Calculated properties

compound; symmetry; case; functional; remark; result
Mg3RuPd2Pb3; P-62m; on the lattice of Mg3RuPd2Sn3; hybrid DFT (HSE06); -; calculated energy gap 0.00 eV
PuNaCO5; P63/mmc, no. 194; -; DFT (r2SCAN); doubtful; electron effective mass 4.87 m₀